{"compound": "diffusion of the Ti self-interstitial along the (011) twin boundary in C54 TiSi2", "system": "a, b, c in order of increasing length", "method": "DFT (PBEsol)", "remark": "not checked against measurements", "segregation energy from the same defect in bulk TiSi2 (negative if bound) [eV]": -1.85}
{"compound": "diffusion of the Ti self-interstitial along the coincidence interface of C54 TiSi2(001) with two sheets of graphene", "system": "matched at 1:4 surface cells, rotated by 0.1°, graphene strained by -2.8% and -3.4%, with a the shortest axis and c the longest", "method": "r2SCAN+rVV10", "remark": "the same calculation in r2SCAN missed its lab check; an idealized interface; the defect's lowest form includes an antisite, and might come apart", "segregation energy from the same defect in bulk TiSi2 (negative if bound) [eV]": -3.64}
{"compound": "diffusion of the Si self-interstitial along the coincidence interface of C54 TiSi2(001) with bcc Ta(110)", "system": "matched at 6:15 surface cells, rotated by 10.7°, Ta strained by 1.6% and 0.2%, with a the shortest axis and c the longest", "method": "DFT (PBEsol)", "remark": "the same calculation in r2SCAN missed its lab check; an idealized interface; metastable, as the host can rebuild around the defect", "segregation energy from the same defect in bulk TiSi2 (negative if bound) [eV]": -1.89}
{"compound": "diffusion of the Si vacancy along the coincidence interface of C54 TiSi2(001) with Ti-terminated TiN(111)", "system": "supercell of 7:19 surface unit cells, 4.2° in-plane rotation, -3.1% and -3.6% strain applied to TiN, indexed with a < b < c", "method": "DFT (PBEsol)", "remark": "the same calculation in r2SCAN missed its lab check; an idealized interface; not relaxed in its magnetic state; the interface was relaxed in a higher electronic state", "segregation energy from the same defect in bulk TiSi2 (negative if bound) [eV]": -1.63}
{"compound": "diffusion of the Si self-interstitial along the coherent interface of C54 TiSi2(001) with O-terminated α-quartz SiO2(0001)", "system": "supercell of 1:1 surface unit cells, 0.1° in-plane rotation, -2.9% and -3.4% strain applied to SiO₂, indexed with a < b < c", "method": "RPBE", "remark": "the same calculation in r2SCAN missed its lab check; an idealized interface; metastable, as the host can rebuild around the defect", "segregation energy from the same defect in bulk TiSi2 (negative if bound) [eV]": -1.41}